Simulation summary

formula & case & theory & remark & O K-edge XANES peak cross-section (only peak) [Mb] \\
\hline
am-InGaZnO4 & mean spectrum of 64 random O atoms, pristine, broadened by 1 eV, energies aligned to the experimental peak of ZnO & r2SCAN with a full core hole & not checked against measurements; a learned potential made the glass & 0.92 \\